Simulation summary

| Crystal | Symmetry | System | Functional | Remark | Formation energy E_f [eV] |
|---|---|---|---|---|---|
| potassium platinum fluoride (K₂PtF₆) | #147 | point defect V_K⁰, 27-atom cell, from the pure elements | GGA-PBE | doubtful: it includes the strain energy of another functional's geometry | 5.33 |
| tin zinc oxide (Sn₂ZnO₃) | - | point defect V_O⁰ (next to 1 Sn and 3 Zn) in a sheet, 36-atom cell, from the pure elements | r²SCAN | doubtful: it relaxed to a cell whose proportions differ from the given one's by over 8% | 3.91 |